Simulation summary

Q: What does rev-vdW-DF2 give for Al5Mo (P6322, hexagonal)?
A: The DOS within ~0.4 eV of EF is 0.198 states/eV per atom.

Task: estimate the DFT (LDA) result for a neutral single vacancy (VLi) in hexagonal close-packed lithium (cell size N_atoms = 48).
Answer: DOS within ~0.4 eV of EF 0.452 states/eV per atom